DFT results

1. ZrS₂ (zirconium sulfide), freestanding sheet, strained +2% along both in-plane axes: PBEsol E_vac − E_VBM 6.5 eV
2. rhombohedral CCdGeO (space group R3m): PBEsol mass density 5.885 g/cm^3, average nearest-neighbour interatomic distance 2.012 angstrom, unit cell dimension a 3.535 angstrom, length of lattice vector c 16.67 angstrom, mean distance d_avg of the 4 nearest atoms from the Cd site 2.216 angstrom
3. LaAsO4 (space group I41/amd), at 8 GPa: LDA unit cell dimension a 7.157 angstrom, length of lattice vector c 6.438 angstrom, mass density 5.596 g/cm^3, average nearest-neighbour interatomic distance 1.796 angstrom, volume change -5.249 %
4. SiGe7 (space group P3m1): r2SCAN minimum optical phonon frequency ω_min at the Γ point (imaginary modes negative) 53.91 1/cm